DFT results

According to r2SCAN+D3(BJ), a Cuᵢ⁰ center in Pt4 Se8 Te2 Ti1 (space group No. 156) (simulation box of 45 atoms) has a largest displacement of a host atom of 0.133 Å.